First-principles data

DFT-HSE06 predicts that SrNiOS (P4/nmm) has a computed band gap of 2.7 eV.